DFT results

CeRuAsN (space group P4/nmm), (001) surface | r²SCAN (remark: on the Ce side of (001), O next to Ce, H to Ce and N) | activation barrier Ea for H2O(ads) dissociation calculated with the r2SCAN functional 0.31 eV